DFT results

Tersoff (force field) gives the Si3C (11-20) surface in R3m, no. 160 (slab thickness = 6.8 Å) a surface energy per unit area of 1.24 J m⁻². LDA predicts that the ordered Mg2Si0.5Ge0.5 (101) surface in P4/mmm, no. 123 (slab thickness = 7.2 Å) has a surface energy per unit area of 0.70 J m⁻². PBE predicts that the Ti2ReRu (110) surface in Fm-3m, no. 225 (slab thickness = 6.6 Å) has a surface energy per unit area of 2.74 J m⁻². PET-OMAD-S (machine-learned potential) predicts that the (100) surface of Li2Au5 in C2/m (4.7 Å film) has a surface energy per unit area of 0.88 J m⁻².